First-principles data

r²SCAN on HSE06 geometries predicts that Ca on Al's site next to Ti on Al's site in wurtzite AlN (P63mc) (charge +1, spin 1/2, about C1 symmetry, nucleus: Al with 4 N at 1.85 to 1.90 Å, 1.9 Å from the atom with the most spin, the higher in isotropic coupling's size of 2 such) has an e²qQ/h of ²⁷Al of 5.72 MHz and a Voronoi spin population of the atom of -0.006 electrons.